DFT results

H-terminated Ge(111) (one H per surface Ge atom), etch step (*Ge)GeF3 + HF(g) + H2O(g) → *GeH + GeF4(g) + H2O(g) (HF breaking the last Ge-Ge back bond, with H2O as the proton's relay; once the site has reacted with 2 HF), computational cell spanning 1.25 nm² in the surface plane / HSE06-D3(BJ)//r2SCAN+rVV10 (remark: not checked against measurements; a better way to the gas may need less; may include the relief of strain in an etched pit; other bonds change too; the product probably lies well above its usual form) / ΔE for desorbing both volatile reaction products 0.89 eV
a-SiO<sub>2</sub> surface, OH coverage 4.1 nm⁻², etch step (*O)SiF3 + HF(g) + NH3(g) → *OH + NH3(g) + SiF4(g) (HF breaking the last Si-O back bond, with NH3 as the proton's relay; once the site has reacted with 1 HF), Si site, starting bonds (Å): F 1.56, F 1.57, F 1.57, O 1.59, cell 1.45 nm² / rev-vdW-DF2//r2SCAN+rVV10 (remark: not checked against measurements; a better way to the gas may need less; one patch of a glass that a learned potential made; one site of one small amorphous model; the product is barely a minimum; the surface is metastable, as it has a lower form) / energy change on desorption of both gaseous products 1.00 eV